Calculated properties

BaAg2Au in R3m
functional: r²SCAN
distance between nearest silver atoms: 2.79 angstrom
NN Ag–Au separation: 2.82 angstrom
NN Ba–Ag separation: 3.29 angstrom

CeRuS3 in Pnma
functional: r²SCAN
NN Ru–S separation: 2.39 angstrom
NN Ce–S separation: 2.70 angstrom

Ba2Pd6BP in R-3m
functional: r²SCAN
NN Pd–B separation: 2.16 angstrom
NN Pd–P separation: 2.51 angstrom
NN Ba–Pd separation: 3.21 angstrom

La(OH)2F in P21/m
functional: r²SCAN
NN O–H separation: 0.96 angstrom
NN La–F separation: 2.48 angstrom

TmWO4Cl in P-1
functional: r²SCAN
NN W–O separation: 1.76 angstrom
NN Tm–O separation: 2.22 angstrom
NN Tm–Cl separation: 2.69 angstrom

C4H5CdClN2O3 in P21/c
functional: r2SCAN+rVV10
NN H–Cl separation: 2.27 angstrom
NN Cd–N separation: 2.28 angstrom

Y2W4Ni3C3 in C2/c
functional: r²SCAN
NN W–C separation: 2.06 angstrom
NN Y–C separation: 2.47 angstrom
NN W–Ni separation: 2.64 angstrom

CaGaB3O7 in Cmme
functional: r²SCAN
NN B–O separation: 1.40 angstrom
NN Ga–O separation: 1.89 angstrom
NN Ca–O separation: 2.48 angstrom

SrCaMg2Sn2 in P3m1
functional: r²SCAN
NN Mg–Sn separation: 2.90 angstrom
NN Ca–Mg separation: 3.27 angstrom
NN Sr–Sn separation: 3.36 angstrom

Sc3AlO6 in Cmc21
functional: r²SCAN
NN Al–O separation: 1.75 angstrom
NN Sc–O separation: 2.04 angstrom

Y2Au4ZnIn in P4/mmm
functional: r²SCAN
NN Au–Zn separation: 2.93 angstrom
NN Y–Au separation: 2.93 angstrom
NN Au–In separation: 3.02 angstrom

LaPt9In2 in R-3m
functional: r²SCAN
distance between nearest platinum atoms: 2.62 angstrom
NN Pt–In separation: 3.07 angstrom
NN La–Pt separation: 3.13 angstrom

Pd2Cu2Au5 in P-1
functional: r²SCAN
NN Cu–Au separation: 2.72 angstrom
NN Pd–Cu separation: 2.73 angstrom
NN Pd–Au separation: 2.75 angstrom

Sr4NpN5 in I4
functional: r²SCAN
NN Np–N separation: 2.08 angstrom
NN Sr–N separation: 2.57 angstrom

Pd4Se in P-421c
functional: r²SCAN
NN Pd–Se separation: 2.47 angstrom

CsGeH in P21/m
functional: r2SCAN+rVV10
NN Ge–H separation: 1.60 angstrom
NN Cs–H separation: 2.86 angstrom

TiAuIn in P63/mmc
functional: r²SCAN
NN Au–In separation: 2.69 angstrom
distance between nearest titanium atoms: 3.00 angstrom

Ba3Cu in Cmcm
functional: r2SCAN+rVV10
NN Ba–Cu separation: 3.17 angstrom

Y2Sc3Pd4Si6 in Immm
functional: r²SCAN
distance between nearest silicon atoms: 2.31 angstrom
NN Pd–Si separation: 2.45 angstrom
NN Sc–Si separation: 2.74 angstrom
NN Y–Si separation: 2.82 angstrom

ScAgGe in Pnma
functional: r²SCAN
NN Ag–Ge separation: 2.60 angstrom
NN Sc–Ge separation: 2.79 angstrom

Tl2Hg2PaI6 in C2/m
functional: r2SCAN+rVV10
NN Pa–I separation: 3.03 angstrom
NN Tl–I separation: 3.42 angstrom
NN Hg–I separation: 3.65 angstrom

BaAu2 in I41/amd
functional: r²SCAN
distance between nearest gold atoms: 2.73 angstrom
NN Ba–Au separation: 3.46 angstrom

K2TiCl4F in P4/mmm
functional: r2SCAN+U+rVV10
NN Ti–F separation: 1.97 angstrom
NN Ti–Cl separation: 2.43 angstrom
NN K–Cl separation: 3.22 angstrom

HgIn2IBr in C2/m
functional: r2SCAN+rVV10
NN In–Br separation: 2.88 angstrom
distance between nearest mercury atoms: 3.02 angstrom
NN Hg–In separation: 3.11 angstrom
NN In–I separation: 3.16 angstrom

Y3Pd2Zn4 in C2/m
functional: r²SCAN
distance between nearest zinc atoms: 2.50 angstrom
NN Pd–Zn separation: 2.57 angstrom
NN Y–Pd separation: 3.00 angstrom

Sr2CaPdPt6B2 in R-3m
functional: r²SCAN
NN Pt–B separation: 2.17 angstrom
NN Pd–Pt separation: 2.86 angstrom
NN Ca–Pt separation: 3.15 angstrom
NN Sr–Pd separation: 3.25 angstrom

ordered Ta0.5Nb0.5Cr2 in F-43m
functional: r²SCAN
distance between nearest chromium atoms: 2.44 angstrom
NN Nb–Cr separation: 2.86 angstrom
NN Ta–Cr separation: 2.86 angstrom

Cs2RhSe2 in Immm
functional: r2SCAN+rVV10
NN Rh–Se separation: 2.48 angstrom
NN Cs–Se separation: 3.62 angstrom

MnTa4S10 in R3m
functional: r2SCAN+rVV10
NN Mn–S separation: 2.35 angstrom
NN Ta–S separation: 2.47 angstrom

Re2O5(SO4)2 in Pbcm
functional: r2SCAN+rVV10
NN S–O separation: 1.41 angstrom
NN Re–O separation: 1.67 angstrom

Sr2MgIn3Ga4 in P-4m2
functional: r²SCAN
NN In–Ga separation: 2.66 angstrom
NN Mg–Ga separation: 2.80 angstrom
NN Sr–In separation: 3.50 angstrom

C11H18Cl2N4OZn in P-1
functional: r2SCAN+rVV10
NN Zn–Cl separation: 2.22 angstrom
NN H–Cl separation: 2.25 angstrom